With DFT-r2SCAN, we obtain for Ti-substituted InP (F-43m, 3.12% Ti occupancy on the In site, 6.1×10²⁰ cm⁻³) (supercell with periodic neutral dopants, lattice constants from r2SCAN+rVV10 for the undoped host, -42m site, no spin-orbit) (remark: not checked against measurements; another form is close in energy, and other methods may prefer it) a calculated mean energy of the majority-spin impurity band in the gap (above the valence band edge) of 0.77 eV, a calculated bottom of the majority-spin impurity band in the gap (above the valence band edge) of 0.74 eV, a calculated top of the majority-spin impurity band in the gap (above the valence band edge) of 0.83 eV, a filling of the majority-spin impurity band in the gap of 100 %, a share on Ti of the majority-spin impurity band in the gap of 77 % and a share on Ti's neighbors of the majority-spin impurity band in the gap of 4 %.